Within transition-state theory on rev-vdW-DF2//r2SCAN+rVV10, the reaction SiH3(nBu) → SiH2(nBu)* + H* (with one of the surface's OH pulled off it and onto the Si in the product's settled form, so that the unit has no bond to the surface; SiH3(nBu) = butylsilane) on amorphous HfO2 film surface with an areal OH density of 6.7/nm² (lateral cell area 1.19 nm², under 10 Pa of gas) (remark: this method missed its lab check on sticking probabilities; a product has no bond to the surface, and might desorb; one patch of a glass that a learned potential made; the product can fall back, so it assumes a further step that takes 1 s; with estimated vibrations) is found to have a log10 of the net rate per site in s⁻¹, ignoring competing reactions (150 °C) of -13.7, a log10 of the net rate per site in s⁻¹, ignoring competing reactions (250 °C) of -14.0, a log10 of the net rate per site in s⁻¹, ignoring competing reactions (350 °C) of -14.2 and a log10 of the net rate per site in s⁻¹, ignoring competing reactions (450 °C) of -14.3.